Computed values

When CSi4 (#119) is calculated with HISS, the cell volume per atom is 15.5 Å^3/atom.